reaction Ru(dmpd)2* + H* → Ru(dmpd)* + Hdmpd* on Ru(10-11), Hdmpd: 2,4-dimethyl-1,3-pentadiene, dmpd: 2,4-dimethylpentadienyl
functional: rev-vdW-DF2
remark: this method missed its lab check; the path may rise further; a lower path, on which other bonds change too, may exist; only an estimate, as no saddle converged
activation barrier from the separately adsorbed reactants: 0.34 eV

an extra O atom in amorphous TiN, mean over cells, most stable site half filled in equilibrium with ideal triplet O2 gas
functional: DFT (r2SCAN)
remark: not checked against measurements; the glass itself settled at a site, which makes this unsure; a most stable site has a host atom moved to another place, and a lower one may have been missed; a learned potential made the glass
log10 of the gas pressure in bar (25 °C): -167.6
log10 of the gas pressure in bar (100 °C): -132.0
log10 of the gas pressure in bar (400 °C): -69.2

wurtzite ZnO, clean (10$\bar{1}$0) surface, ordered monolayer of the phosphonic acid C2H7O3P (R-PO(OH)2 → RPO3H* + H*, R = ethyl, H* on a surface anion)
functional: r2SCAN+rVV10 on rev-vdW-DF2 geometries
remark: not checked against measurements; a small difference, which magnifies errors; at one density or more, a proton has passed between the heads, so the equation gives their average form
reaction energy per added molecule (on going from 2.98 to 3.98 per nm², negative if favourable): -1.9 eV

diffusion of As along the coincidence interface between Rh(111) and Ti-terminated TiN(111), near-coincidence 16:13 cell, rotated through 13.9°, TiN layer under -0.4% and -0.4% in-plane strain
functional: RPBE
remark: the same calculation in r2SCAN missed its lab check; an idealized interface
activation energy including any defect formation (along [-101]): 2.52 eV
activation energy including any defect formation (along [1-21]): 2.52 eV
activation energy in the easiest direction minus the bulk's: -0.03 eV
activation energy in the easiest direction minus the bulk's, plus the segregation energy: -0.24 eV

W/o-ZrO$_2$/W stack in short circuit ((001)-oriented Pca2_1 film, (110)-oriented metal), N = 8 cation planes, bcc W electrodes strained to the film lattice, abrupt monodomain model, P from the cubic (Fm-3m) fluorite reference, top interface modified by −1/2 O and +1/2 N per outermost cation, P toward the top interface
functional: HSE06 band edges on the r2SCAN+rVV10 line-up
remark: this method missed its lab check
electron barrier (interface that the polarization points away from): 1.95 eV
electron barrier (interface that the polarization points toward): 1.75 eV
hole barrier (interface that the polarization points away from): 3.61 eV
hole barrier (interface that the polarization points toward): 3.81 eV

third intermediate in the aqueous cleavage of the Si-N bond of Si(OSiH3)2(NH2)-NHSiH3 (a cluster model of silicon oxynitride) by H2F3⁻, 3 further explicit waters, etchant at 1 mol/L, associative path; at this point: adduct
functional: ωB97M-V/SMD//B3LYP-D4
Si-N Wiberg bond order (bond to the leaving group): 0.43
intrinsic atomic orbital charge on the central Si: 1.85 e
intrinsic atomic orbital charge on the leaving N: -0.94 e

HCN on the (111) surface of platinum
functional: rev-vdW-DF2
remark: this method missed its lab check on binding energies
harmonic free energy of adsorption at 10 Pa (200 °C): 0.09 eV
harmonic free energy of adsorption at 10 Pa (300 °C): 0.33 eV
harmonic free energy of adsorption at 10 Pa (400 °C): 0.58 eV

IrAl [Pm$\bar{3}$m], Os$_{\mathrm{Al}}$ center
functional: RPBE on r2SCAN geometries
remark: not checked against measurements
solution energy (against bulk Os and bulk Al): 4.53 eV

parallel bilayer of GaSe-type InS in AbbA BccB stacking, anion positions in capital letters, lowest atomic plane first
functional: rev-vdW-DF2
remark: not checked against measurements
valence band maximum relative to the vacuum above: -6.300 eV
conduction band minimum relative to the vacuum above: -5.015 eV

gaseous GeH2(NH2)2, name: diaminogermane
functional: binary-encounter-Bethe (BEB) theory on G0W0 levels//ωB97X-D3(BJ)
remark: not checked against measurements
total electron-impact ionization cross section at 70 eV: 9.91 Å²
total electron-impact ionization cross section at 100 eV: 9.54 Å²
total electron-impact ionization cross section at 200 eV: 7.46 Å²
total electron-impact ionization cross section at 500 eV: 4.32 Å²
total electron-impact ionization cross section at 1000 eV: 2.60 Å²

reaction 116/5 Ti5Si3(s) + Ti(CH3CH(CH3)O)4(g) → 87/5 Ti5Si4(s) + 14 TiH2(s) + 12 TiC(s) + 4 TiO(s)
functional: optB88-vdW//rev-vdW-DF2
remark: this method missed its lab check, putting depositions too far uphill
electronic reaction energy: -32.21 eV
reaction free energy with each gas at 1 bar (200 °C): -30.71 eV
reaction free energy with each gas at 1 bar (300 °C): -29.92 eV
reaction free energy with each gas at 1 bar (400 °C): -29.10 eV

amorphous Ga-Zn-O with Ga:Zn = 1:2, H atom (neighbours Zn at 1.58 Å (which has 3 O), Zn at 1.96 Å (4 O); nearest O at 2.61 and 2.62 Å) at interstitial H (charge -1; as H on metal; nearest metals Zn at 1.6 Å, Zn at 2.0 Å, Zn at 2.7 Å, Zn at 2.9 Å and Zn at 3.0 Å)
functional: LAK on r2SCAN geometries
remark: such values missed their lab check, which had only other elements; a learned potential made the glass; usually not the lowest form at this charge; includes a lasting rearrangement of the glass
quadrupole coupling C_Q of ²H: 0.058 MHz
field-gradient asymmetry η: 0.43

homogeneous gas reaction in which VCl4 and BH3 swap ligands to yield VHCl3 and BH2Cl
functional: ωB97X-D3(BJ)
reaction entropy at 298 K and 1 bar: 42.7 J/(mol K)
zero-point contribution to the reaction enthalpy: -0.7 kJ/mol

O-precovered W(110) (0.5 ML, 3-fold hollows, 2×1 overlayer), reaction NH3 → NH2* + H* (dissociative adsorption), surface supercell of 1.13 nm²
functional: transition-state theory on RPBE//r2SCAN+rVV10
remark: r2SCAN+rVV10 missed its lab check on barriers
log10 of the rate constant of crossing the barrier in s⁻¹ (from the adsorbed state, 400 °C): 4.7

bare Cu(100), ordered monolayer of the phosphonic acid C11H26NO3P (R-PO(OH)2 → RPO3H* + ½ H2, R = 11-aminoundecyl)
functional: optB88-vdW on rev-vdW-DF2 geometries
remark: this kind of calculation missed its lab check; at one density or more, a proton has passed between the heads, so the equation gives their average form
packing density with the lowest energy per molecule (out of 3.94, 4.51 and 5.26): 4.51 molecules/nm²

gaseous Si(OMe)3(OEt), name: ethoxytrimethoxysilane
functional: G0W0@ωB97X-D3(BJ)//ωB97X-D3(BJ)
binding energy of occupied level 1 (counted from the highest, with levels of like energy grouped): 10.8 eV
binding energy of occupied level 2 (counted from the highest, with levels of like energy grouped): 11.0 eV
binding energy of occupied level 3 (counted from the highest, with levels of like energy grouped): 11.3 eV
binding energy of occupied level 4 (counted from the highest, with levels of like energy grouped): 11.7 eV
binding energy of occupied level 5 (counted from the highest, with levels of like energy grouped): 12.2 eV
binding energy of occupied level 6 (counted from the highest, with levels of like energy grouped): 13.5 eV